First-principles data

formula & symmetry & case & functional & remark & result \\
\hline
MgCdZn$_{2}$O$_{4}$ & Amm2 & - & DFT (LDA) & - & calculated VBM–CBM gap 0.6 eV \\
Mg$_{2}$Ag & I4/mmm & - & SevenNet-0 (machine-learned potential) & without LO-TO splitting & highest Γ-point phonon frequency 233 cm^-1 \\
TiTe$_{2}$ & - & ultrathin sheet & WC & - & mean density of states in a window of roughly ±0.4 eV centred on E$_{F}$ 0.507 states/eV per atom \\
CdSnAsP & Cc & - & mBJ & - & average electron effective mass 0.07 m_0 \\
(010) Ga$_{2}$GeSiO$_{7}$ surface & Cm & film 4.1 angstroms in thickness & DFT-PBE & - & ionisation energy 6.1 eV \\
InGaAl2Se6 & P1 & - & DFT-PBEsol & - & E$_{form}$ -0.7 eV atom⁻¹ \\
SnGeS$_{2}$ & Pmc2$_{1}$ & - & DFT (r2SCAN) & doubtful & average electron effective mass 0.35 m_0 \\
WTiO$_{4}$ & Cm & - & PET-MAD-S 1.6 (machine-learned potential) & - & mean atomic volume 12 A^3/atom \\